[HSE06 on r²SCAN geometries] reduced-density amorphous InGaZnO₄ (ρ = 5.53 g cm⁻³), In atom (bonded to 6 O at 2.11 to 2.40 Å), defect-free, melt-quenched sample 4 (remark: such values missed their lab check, which had only other elements; a learned potential made the glass): indium-115 quadrupolar coupling C_Q = 230 MHz